Simulation summary

Y in place of Hf paired with a vacancy of O at the 180° domain wall on (010) in polar orthorhombic (Pca21) HfO2, with the tetragonal pattern reversed and the polar layers in register, which is locally Pbca, charge +1, defect at (0, 0, 0) and (-0.25, -0.25, 0.25) of the non-polar parent's cell, 3-fold O site, one defect per 53 Å² of wall | r2SCAN+rVV10 (remark: the defect changes its form as the wall passes) | shortest bond of Y (in its preferred domain) 2.17 Å | Bader charge of Y (in its preferred domain) 2.22 e
gaseous Al2(tmeda)(Me)6, from the crystal with space group P21/c, 2 formula units per primitive cell | rev-vdW-DF2 | dipole moment 0.99 D | lowest harmonic wavenumber 10 cm-1 | mean Al-C bond length 1.990 Å | mean Al-N bond length 2.120 Å
amorphous indium gallium zinc oxide with an atomic ratio of In:Ga:Zn = 3:1:2, In atom (bonded to 6 O; 2.92 Å from the defect) at interstitial H (charge +1; as a hydroxyl; nearest metals In at 2.6 Å, In at 2.7 Å, In at 2.8 Å, Ga at 2.8 Å and In at 2.9 Å) | DFT (r2SCAN) (remark: not checked against measurements; a learned potential made the glass; without the cell's charged background, about 0.2 eV higher per unit of positive charge; with the core hole its sign may differ) | initial-state In 1s binding-energy shift (relative to its element's mean in the defect-free film) -0.61 eV | initial-state In 1s binding-energy shift (relative to the same atom without the defect) 0.05 eV
H-capped silicon (100)-(2×1) surface, one H on each atom of the dimers, reaction Ru(tmm)(CO)3 → Ru(tmm)(CO)2* + CO (Ru(tmm)(CO)3 = tricarbonyl(trimethylenemethane)ruthenium) at a full inhibitor layer of butylphosphonic acid (bound by BuPO3H2 + H* → PC4H10O3* + H2; 5.1 per nm²), A = 1.18 nm², P = 10 Pa | transition-state theory on rev-vdW-DF2//r2SCAN+rVV10 (remark: not checked against measurements; a surface atom is drawn up, over an unknown barrier; from a constrained structure, not a true saddle; its electronic state is in doubt; other bonds change too; with estimated vibrations) | Arrhenius activation energy of the reaction from the adsorbed state (250 °C) 5.32 eV | log10 of the rate constant of the reaction from the adsorbed state in s⁻¹ (250 °C) -36.9 | log10 of the reaction probability per collision (250 °C) -50.8
melt-quenched amorphous InGaZnO₄ (quench rate 270 K/ps), O atom (bonded to 1 Ga and 3 Zn; 1.71 Å from the defect) at interstitial H (charge +1; as a hydroxyl; nearest metals Ga at 2.3 Å, Zn at 2.5 Å, Zn at 2.6 Å, Ga at 2.6 Å and Zn at 2.8 Å) | DFT (r2SCAN) (remark: such values missed their lab check; a learned potential made the glass; includes a lasting rearrangement of the glass) | quadrupole coupling C_Q of ¹⁷O -1.57 MHz | field-gradient asymmetry η 0.39
clean α-Al₂O₃(0001) surface, reaction HfCl3* → HfCl2* + Cl* (further dissociation; following HfCl4 → HfCl3* + Cl*; the grafted Hf is bonded to three O of the surface), in-plane supercell area 1.37 nm² | RPBE//r2SCAN+rVV10 (remark: not checked against measurements; the initial surface has a lower form) | reaction energy 0.51 eV | reaction energy (to the product, at the best site found) -1.16 eV
Al solute at the Σ5(210)[001] STGB in fcc Ir, 1 solute atom per 0.83 nm² | DFT (r2SCAN) (remark: only its sign was checked against measurements; the fracture surfaces are metastable) | Rice-Wang change in the work of separation per solute atom (negative if embrittling) (solute at its most stable site on either fracture surface) -0.57 eV | change in the work of separation per area (solute at its most stable site on either fracture surface) -0.11 J/m²
amorphous indium gallium zinc oxide with an atomic ratio of In:Ga:Zn = 4:1:1, O atom (bonded to 2 In and 1 Ga at 1.93 to 2.14 Å), pristine structure from quench run 1 | DFT (r2SCAN) (remark: such values missed their lab check; a learned potential made the glass) | quadrupole coupling C_Q of ¹⁷O -3.74 MHz | field-gradient asymmetry η 0.85
conversion of aqueous [Zn(C₂H₃O₂)(H₂O)₅]⁺ and C₂H₃O₂⁻ into dissolved [Zn(C₂H₃O₂)₂(H₂O)₄] plus H₂O, ligand, in any protonation state: acetate | PBE0-D3(BJ)/SMD//B3LYP-D4 with 12 explicit outer waters (remark: the same calculation in ωB97M-V/SMD missed its lab check; the method's mean absolute error on like measurements is 2.2 log units) | log10 of the binding constant at 25 °C 1.9
reaction SiClN(C(CH3)(NCH3))(CH3)* → Me-amd* + SiCl* on Sc/Si-terminated ScSi(010) (axes c < a < b), Me-amd: N,N'-dimethylacetamidinate | harmonic transition-state theory on r2SCAN+rVV10//rev-vdW-DF2 (remark: the same calculation in rev-vdW-DF2 missed its lab check on barriers; the program warned about an electronic state; the barrier may be far too high, as the path may not begin at the reactant's lowest pose; no saddle was found on the path; further bonds break past the saddle) | log10 of the forward rate constant in s⁻¹ (200 °C) 5.9 | log10 of the forward rate constant in s⁻¹ (300 °C) 7.3 | log10 of the forward rate constant in s⁻¹ (400 °C) 8.3
gaseous AsI2⁺, singlet, cation of: arsenic diiodide | ωB97X-D3(BJ) | As-I distance (center to ligand) 2.403 Å | I-As-I angle 104 degrees
YF₃(010) surface, ligand transfer F* + Al(CH3)3 → CH3* + AlF(CH3)2, which hands CH3 to a top Y atom (originally bonded to 8 F), 1.66 nm² slab cell | r2SCAN+rVV10 (remark: this method missed its lab check on barriers; a higher saddle may lie on the way; a lower path may exist; the saddle may be that of another motion) | activation barrier (from the adsorbed state) 1.21 eV | transition-state energy (relative to the separated reactants) -0.04 eV | reverse barrier (from the adsorbed products) 1.10 eV | overall barrier (largest rise from any state to a later one, desorption included) 2.04 eV
gaseous MgI, name: magnesium monoiodide | CCSD(T)//ωB97X-D3(BJ) (remark: not checked against measurements) | vertical ionization energy 7.42 eV | adiabatic ionization energy 7.42 eV | vertical electron affinity 1.55 eV | adiabatic electron affinity 1.78 eV | anion vertical detachment energy 1.86 eV
16-formula-unit anatase TiO₂ cell containing 1 Al_Ti and 1 Cl_O, lowest-energy configuration found, zero stress, space group P1 | DFT (PBEsol) (remark: not checked against measurements) | calculated band gap 2.12 eV
reaction C₂H₅* + O* → CH₃CH* + OH* on the Ru(101̄1) surface | rev-vdW-DF2 (remark: this method missed its lab check) | activation barrier from the separately adsorbed reactants 1.22 eV
an isolated pair of neutral Re and Hg atoms, lowest electronic state found, spin-unrestricted | scalar-relativistic PBE0 (remark: unlike r2SCAN's) | net number of unpaired spins (0.7 Å apart) 1
unsupported 8-cation-layer HfO₂ (1̄01) slab cleaved from the monoclinic P21/c phase, pristine surface, (1×2) cell | r2SCAN+rVV10 (remark: not checked against measurements) | polar displacement of the cations relative to the anions in the film's middle (in-plane magnitude) 0.023 Å | polar displacement of the cations relative to the anions in the film's middle (out-of-plane magnitude) 0.000 Å
Sc2Pt3Si2 [Pbam], r2SCAN structure, axes c < a < b | PBEsol + Boltzmann transport with a constant mean free path (remark: the same calculation in r2SCAN missed its lab check; the mean Hall coefficient's sign depends on the scattering that is assumed; so anisotropic that a polycrystal's value can lie far from the mean) | ordinary weak-field Hall coefficient at 295 K (negative if electron-like) (field along a) 19.6 ×10⁻¹⁰ m³/C | ordinary weak-field Hall coefficient at 295 K (negative if electron-like) (field along b) -18.9 ×10⁻¹⁰ m³/C | ordinary weak-field Hall coefficient at 295 K (negative if electron-like) (field along c) -16.3 ×10⁻¹⁰ m³/C | ordinary weak-field Hall coefficient at 295 K (negative if electron-like) (averaged over directions) -5.18 ×10⁻¹⁰ m³/C
an interstitial N2 molecule in amorphous In-Ga oxide (In:Ga = 3:1), at a site beside a void where it rests at charge 0 as an N2 molecule, with N bonded to no metal, and N bonded to no metal, Fermi level at the conduction band minimum, against N2 gas | hybrid DFT (HSE06) (remark: a learned potential made the glass; not checked against measurements; without dispersion; one site in one model) | formation energy (charge 0) 1.53 eV
Cl adatom on Mo(110) precovered with 7.1 N atoms per nm², slab cell with a surface area of 1.12 nm² | rev-vdW-DF2 (remark: this method missed its lab check on clean surfaces; the layer rearranges into a higher form than its reference, and a lower one may exist) | adsorption energy (negative if bound) -3.80 eV | change in adsorption energy from the clean surface (positive if weaker) 0.62 eV
amorphous SiO2 with 4.1 OH per nm², MoCl5 adsorbed on a full inhibitor layer of acetic acid (bound by AcOH + OH* → C2H3O2* + H2O; 3.4 per nm²), 1.45 nm² cell, gas at 10 Pa | transition-state theory on HSE06-D3(BJ)//r2SCAN+rVV10 (remark: not checked against measurements; one patch of a glass that a learned potential made; the slab has a lower form; with estimated vibrations) | log10 of the equilibrium fractional coverage by the intact molecule, ignoring reactions (400 °C) -5.2
the reaction CH3CHOH* → CH2CHOH* + H* on Co(0001) | rev-vdW-DF2 (remark: this method missed its lab check) | activation barrier from the adsorbed reactant 0.35 eV
aqueous oxidation of the Si-H bond of Si(SiH3)(NH2)(OH)-H (a cluster model of silicon with nitrogen) by H2O2, stepwise oxidation mechanism, 3 additional explicit waters, etchant concentration 1 mol/L | LC-ωPBE-D3(BJ)/SMD//B3LYP-D4 (remark: this method missed its lab check; the change with temperature is unreliable; probably overstates the barrier, as another protonated group would leave first) | log10 of the Eyring rate per bond in s⁻¹ (80 °C, 1 mol/L of etchant) -3.1
HfF₄(NH₃)(g) dissociating to HfF₄(g) and NH₃(g) | B2GP-PLYP-D3(BJ)//ωB97X-D3(BJ) (remark: not checked against measurements) | bond dissociation energy at 0 K 1.06 eV
CdI2-type HfS₂, Zn_Hf | hybrid DFT (HSE06) | transition level above valence band (0/-2) 0.58 eV | transition level below conduction band (0/-2) 1.25 eV
the gas-phase dissociative ionization e⁻ + AlMe2(iBu) → AlMe2⁺ + iBu + 2 e⁻ | B2GP-PLYP-D3(BJ)//ωB97X-D3(BJ) (remark: not checked against measurements) | thermochemical threshold energy at 0 K 9.40 eV
diffusion of the Si self-interstitial along the coincidence interface of tetragonal MoSi2(110) with two sheets of graphene, matched at 4:13 surface cells, rotated by 13.9°, graphene strained by 2.1% and 1.8% | RPBE+D4 (remark: the same calculation in r2SCAN missed its lab check; an idealized interface; its dispersion energy is unsure) | migration barrier (along [-111]) 1.06 eV | migration barrier (in the plane, perpendicular to [-111]) 1.06 eV | migration barrier in the easiest direction minus the bulk's 0.60 eV | migration barrier in the easiest direction minus the bulk's, plus the segregation energy -3.91 eV
single Cu dopant replacing a host atom 2.2 Å under the W(110) surface | rev-vdW-DF2 | height of Cu above the clean surface's top atoms -2.23 Å | displacement of Cu from the lattice site 0.06 Å | distance from Cu to the nearest W 2.72 Å | Bader charge of Cu -0.20 e | largest displacement of a host atom 0.09 Å
bare TiN(100) slab, reaction [C4H9S]* + MoO2Br2 → Br* + [C4H9S]MoO2Br* at a full inhibitor layer of butanethiol (bound by BuSH → C4H9S* + ½ H2; 5.6 per nm²), less one molecule per cell,, A = 1.78 nm², P = 10 Pa | transition-state theory on rev-vdW-DF2//r2SCAN+rVV10 (remark: not checked against measurements; a higher saddle may lie on the way; from a constrained structure, not a true saddle; in the adsorbed product the ligand only bridges to the surface; other bonds change too; the reference layer relaxed to a lower form; the top may be a constrained point on the way into the layer; with estimated vibrations) | log10 of the reverse rate constant in s⁻¹ (400 °C) -0.5
one Ti atom filling a single Si vacancy in the uppermost plane of the Co/Si-terminated CoSi₂ (110) facet | rev-vdW-DF2 (remark: this method missed its lab check on pure metals) | substitution energy (Ti taken from solid Ti, Si returned to solid Si) 0.02 eV | segregation energy (from the like site 3.8 Å deep, negative if this site is favored) 0.34 eV
Pca2₁ Hf₀.₅Zr₀.₅O₂ with 12.5% Te on the cation sites, zero external stress, random alloy modelled by one Hf₁₄Zr₁₄Te₄O₆₄ SQS | DFT (LDA) (remark: not checked against measurements) | lattice constant a 5.249 Å | lattice constant b 5.028 Å | lattice constant c 5.030 Å
the transition state of the gas-phase abstraction Co(acac)2 + H → Co(CH3C(O)CHC(CH2)O)(acac) + H2, quintet path; acac: acetylacetonate | ωB97X-D3(BJ) | magnitude of the imaginary frequency 1495 cm-1 | total Hirshfeld charge on the first reactant's atoms 0.01 e | net spin population on the first reactant's atoms 3.54